First-principles data

single O vacancy near where noncrystalline Al2O3 meets the (11-20) face of ZnO, 5.5 Å into the ZnO from interface 1, at a site bonded to 4 Zn / DFT-HSE06 (remark: one site in one model; shallow levels aren't counted) / preferred charge state in the p-type limit (Fermi level at the ZnO VBM) 2 e / q (E_F at ZnO CBM) 0.00 e